DFT results

We ran DFT (PBEsol) on PbZrSr2O6 (#225) and found that its V/N is 14.5 Å³ per atom.